Be1 H4 Li2 (Fd-3m, No. 227) by r²SCAN -> formation enthalpy -0.28 eV per atom
Li2VHO2 (P-3m1) by r²SCAN -> formation enthalpy -1.85 eV per atom